With DFT-PBEsol, we obtain for polar o-ZrO<sub>2</sub> co-doped on the cation sublattice with Sr (3.12%) and Nb (6.25%) (zero stress, one Zr<sub>29</sub>Nb<sub>2</sub>SrO<sub>64</sub> SQS supercell, coherent switching, oxygen moving across the cation planes, Pbcm pathway) (remark: the same calculation in r2SCAN+rVV10 missed its lab check; real films switch at far lower fields) an intrinsic coercive field from the path's steepest slope (forward) of 14.7 MV/cm and an intrinsic coercive field from the path's steepest slope (backward) of 15.4 MV/cm.
With r²SCAN+rVV10, we obtain for one Ne atom in amorphous TiSi2O6 (at one cell's bottleneck, in a ring of 3 Ti, 4 Si and 7 O atoms, centred 2.22 Å from the nearest atom of the undisturbed glass, closest contact Ne to O 2.40 Å) (remark: not checked against measurements; a learned potential made the glass; counted from a lower form of the glass) a barrier to diffusion (highest point of the easiest path through the glass, relative to the lowest site) of 0.54 eV.